Within PET-OMat-S (machine-learned potential), ordered Y3Sc0.5In0.5N4 [C2/m] (+2.25% uniaxial strain along [001]) is found to have a volume of 14.3 Å³/atom.
A free-standing 2D crystal of SnZrBi2Br2 was studied in LDA (VWN) (remark: doubtful), where its mean density of states in a window of roughly ±0.2 eV centred on E_F equals 0.500 states/eV per atom.
WTiS2Se2 [P3m1] (at 1.5 GPa) was studied in rev-vdW-DF2, where its mean density of states in a window of roughly ±0.2 eV centred on E_F equals 0.318 states/eV per atom.
Within LDA, NbTa2MoC4 [Cmm2] is found to have a mean density of states in a window of roughly ±0.2 eV centred on E_F of 0.663 states/eV per atom.
bct Sn [I4/mmm] was studied in rSCAN, where its mean density of states in a window of roughly ±0.2 eV centred on E_F equals 0.497 states/eV per atom and its average v_F equals 16.15 10⁵ m/s.
Within GGA-PBE, ordered Ga0.25Sc0.75N [P-43m] is found to have a Poisson's ratio (Voigt–Reuss–Hill average) of 0.352, a longitudinal acoustic velocity (polycrystalline average) of 7.260 km s⁻¹, an aggregate shear-wave velocity V_S of 3.468 km s⁻¹ and a Θ_D (elastic) of 482.3 K.
ordered TiSi0.5Ge0.5 [Pmmm] (+1% biaxial strain in the (001) plane, other dimensions held) was studied in GGA-PBE, where its avg. NN distance r_NN equals 2.659 angstrom, its min. Ge–1NN distance equals 2.659 angstrom and its longest Ge bond length in the first coordination shell equals 2.938 angstrom.
Within PBE0, ordered W0.75Mo0.25S1.5Se0.5 [P3m1] is found to have a calculated smallest direct gap of 2.380 eV.
Cd4Mg2S3Se3 [P3m1] was studied in GGA-PBE, where its calculated band-gap energy equals 1.06 eV.
FeNbS4 [P-6m2] was studied in revPBE, where its mean density of states in a window of roughly ±0.2 eV centred on E_F equals 0.631 states/eV per atom, its spin polarization near E_F equals -16.90 % and its largest local magnetic moment (spin contribution) equals 1.776 μ_B.
Within MACE-MPA-0 (machine-learned potential), BaPbZr2O6 [Cmcm] is found to have a formation energy from the elements of -2.98 eV per atom.
Within GGA-PBEsol, TiTaNb2Ni8 [R3m] is found to have a formation energy from the elements of -0.26 eV per atom.